Computed values

When a surface Ru atom (bonded to O and 9 Ru, and to Ti of the adsorbate; 1.2 Å below the adsorbate-free surface's top heavy atom) beside intact adsorbed TiBr4 on (0001) face of ruthenium with 25% of its hcp hollows filled by oxygen in a 2×2 superstructure (adsorbate coverage of 0.99 per nm²) is calculated with RPBE ΔSCF on r²SCAN+rVV10 geometries (remark: its lab check passed, but had no case like this; partly dissociated, with a bond stretched by over 18%; at best metastable, as a reacted form is lower; a bond of the surface opens), the core-level Ru 3d5/2 binding energy (from the Fermi level, calibrated to one measured line) is 279.84 eV and the core-level Ru 3d5/2 binding-energy shift (relative to the substrate's own line) is -0.16 eV.